reduced-density amorphous InGaZnO₄ (ρ = 4.75 g cm⁻³), Zn atom (bonded to 4 O; 3.94 Å from the defect) at interstitial H (charge -1; as a hydroxyl; nearest metals Ga at 2.4 Å, Zn at 2.6 Å, In at 2.6 Å, Ga at 3.0 Å and Ga at 3.1 Å) | r2SCAN (remark: not checked against measurements; a learned potential made the glass; metals trap two of the electrons, and in HSE06 such forms are almost never as stable as charge +1; includes a lasting rearrangement of the glass; without the cell's charged background, about 0.2 eV higher per unit of positive charge; with the core hole its sign may differ) | initial-state Zn 1s core-level binding energy shift relative to the Zn average in the defect-free film 0.02 eV | Zn 1s binding energy shift in the initial-state approximation, relative to the same atom without the defect -0.18 eV